FeCo3Al2 [P4/mmm], +0.5% uniaxial strain along [001] by WC -> net magnetic moment 0.85 μB/atom
Ti3Au5 [P4/mmm], +2.25% shear strain between [001] and [100] by PET-OMat-S (machine-learned potential) -> energy relative to the unstrained cell 1.686 meV/atom, shear stress 1.394 GPa
LaPt2Ga [P63/mmc] by SevenNet-0 (machine-learned potential) -> formation energy -1.03 eV/atom
Zr2Ta2Ge3 [C2/m, no. 12] by r²SCAN-L -> density of states within about 0.2 eV of the Fermi level 0.418 states/eV per atom
Ti6W5Co [Immm, no. 71] by r2SCAN meta-GGA -> volume 15.5 Å³/atom
HfSi (hafnium monosilicide) [Fm-3m, no. 225] by DFT-LDA -> density of states within about 0.2 eV of the Fermi level 0.260 states/eV per atom, mean Fermi velocity 4.442 10⁵ m/s, energy relative to the Pnma structure 293.5 meV/atom
SiHBr3 [P63] by r²SCAN+D3(BJ) -> volume 29.8 Å³/atom
NaFeF6 [R-3, no. 148] by r2SCAN meta-GGA -> largest spin moment on one atom 2.507 μB